Calculated properties

CaAs2O6 [P63/mcm] | r2SCAN | bulk modulus 133 GPa